r²SCAN gives a Ga atom (bonded to 4 O; 3.80 Å from the defect) at an O vacancy holding two H (charge 0; as two H on metals; the missing O was bonded to 3 In and 1 Zn; nearest metals In at 1.8 Å, Zn at 2.0 Å, In at 2.2 Å, In at 2.6 Å and Ga at 3.5 Å) in amorphous InGaZnO4 (remark: such values missed their lab check; a learned potential made the glass; includes a lasting rearrangement of the glass) a ⁷¹Ga C_Q of 11.5 MHz and an electric field gradient asymmetry parameter of 0.40.